Simulation summary

compound	space group	method	remark	result	observed
rhombohedral NH4IO3	R3m, No. 160	HSE06 hybrid DFT	-	theoretical direct band gap 4.31 eV	-
orthorhombic Ni(NH3)2Cl2 (diamminedichloronickel(II))	Imm2, No. 44	r2SCAN+rVV10	-	theoretical direct band gap 2.60 eV	-
ThOF2	C2/m	HSE06 hybrid DFT	-	theoretical direct band gap 6.96 eV	-
KLi3Te2	P4/nmm	r2SCAN meta-GGA	-	theoretical direct band gap 3.09 eV	-
rhombohedral NdAgSe2	R-3m, No. 166	HSE06 hybrid DFT	4f levels left out	theoretical direct band gap 2.69 eV	-
triclinic TlP6Cl	P1, No. 1	r2SCAN meta-GGA	-	theoretical direct band gap 1.24 eV	-
monoclinic ZnWMoO7	P2_1, No. 4	r2SCAN meta-GGA	-	theoretical direct band gap 2.69 eV	-
AgInTe2	I-42d	HSE06 hybrid DFT	-	theoretical direct band gap 0.99 eV; D_calc 5.80 g/cc; E_hull (compound itself excluded from the hull) -60 meV per atom	smallest direct gap 1.12 eV (300 K, absorption), density 6.12 g/cm³ (chalcopyrite, X-ray)
monoclinic CrBO3 (chromium orthoborate)	C2/c, No. 15	DFT (PBE)	-	theoretical direct band gap 1.87 eV	-
hexagonal Mn2Ge3O8	P6_3mc, No. 186	r2SCAN+U+rVV10	-	theoretical direct band gap 1.77 eV	-
monoclinic CsTaB2O6	C2/m, No. 12	r2SCAN meta-GGA	-	theoretical direct band gap 3.98 eV	-
monoclinic SnIrS	P2_1/c, No. 14	HSE06 hybrid DFT	-	theoretical direct band gap 1.48 eV	-